O vacancy with added F near the interface of SiO2 on Si0.75Ge0.25(001) strained to Si, 0.3 Å into the Si0.75Ge0.25 from interface 1 / r²SCAN (remark: one site in one model; not checked against measurements) / E_bind of F (isolated-atom reference, positive = stable against loss of the atom), same charge 0 with and without the atom: 4.41 eV / binding energy of F in the p-type limit (EF at the Si0.75Ge0.25 VBM, free-atom reference, positive if bound): 4.86 eV / E_bind(F) (isolated-atom reference, exothermic positive, EF at midgap of Si0.75Ge0.25): 4.58 eV / fluorine binding energy referenced to the isolated atom in the n-type limit (Fermi energy at the CBM of Si0.75Ge0.25, positive if favorable): 4.62 eV